DFT results

Formula  Case  Functional  Remark  Result
bare Ru(0001)  reaction Ru(dmbd)(CO)3 → Ru(dmbd)(CO)2* + CO* (dissociative adsorption; dmbd = 2,3-dimethylbutadiene), 1.01 nm² cell  transition-state theory on RPBE//r2SCAN+rVV10  r2SCAN+rVV10 missed its lab check on barriers; a lower path may exist  lg(k/s⁻¹), adsorbed state → TS, at 100 °C 11.8; lg(k/s⁻¹), adsorbed state → TS, at 200 °C 12.1
mono-H-terminated Si(111), one H per top-layer Si  etch step (*Si)SiCl3 + HCl(g) → *SiH + SiCl4(g) (HCl breaking the last Si-Si back bond), 1.15 nm² cell  RPBE//r2SCAN+rVV10  not checked against measurements  adsorption energy before reaction (negative if bound) 0.06 eV; reaction energy from the separated reactants to the separated products -0.96 eV; energy of reaction from the isolated reactants to the adsorbed products, without desorption -0.88 eV; desorption energy of the product molecule -0.08 eV